| crystal | symmetry | system | method | remark | result |
|---|---|---|---|---|---|
| 1T-PtSe2 | P-3m1 | - | DFT (LDA) | - | electronic density of states near the Fermi level (within about 0.2 eV) 0.249 states/eV per atom |
| SnSiGe2 | P3m1 | +2.4% uniaxial strain along [11-20] | DFT (r2SCAN) | doubtful: so small a gap may close between the k-points | computed VBM–CBM gap 0.02 eV |